Computed values

The band of the symmetric C-H stretch of CH3 bonded to Si (2 modes per cell) at the reacting site after the step O-H* + O-SiMe2(NMe2)* → (O)2SiMe2* + HNMe2 (earlier: SiMe2(NMe2)2 binds at O-H and loses NMe2 as HNMe2) on SiO2 (amorphous, surface OH: 4.1 nm⁻²) (1.5 nm² surface cell) was studied in rev-vdW-DF2 (remark: one small patch, and a learned potential made the glass; the product may have lower forms), where its average length of the bonds undergoing the stretching vibration equals 1.102 Å.
The band of the Si-Si stretch of Si bonded to three Cl and Si (mixed with the symmetric Si-Cl stretch of Cl bonded to Si; one mode per cell) at the reacting site after the step SiHCl3(g) → SiCl3* + H* (at the two atoms of one dimer (bare Si and bare Si)) on bare Si(001)-2×1 (2.4 nm² surface cell) was studied in rev-vdW-DF2 (remark: the product may have lower forms), where its average length of the bonds undergoing the stretching vibration equals 2.344 Å.